BaBi4Ti4O15 [Cc] was studied in r2SCAN meta-GGA, where its shear modulus equals 52 GPa and its Young's modulus equals 132 GPa.